First-principles data

When a surface W atom (bonded to 10 W, and to N of the adsorbate; 0.1 Å above the adsorbate-free surface's top heavy atom; one of 2 alike) beside intact adsorbed N2 on bare W(110) slab (surface coverage 0.88 nm⁻²) is calculated with PBEsol ΔSCF on r2SCAN+rVV10 geometries (remark: its lab check passed, but had no case like this), the W 4f7/2 binding energy (referenced to the Fermi level, calibrated to one measured line) is 31.47 eV and the ΔEB(W 4f7/2) relative to the substrate line is 0.07 eV.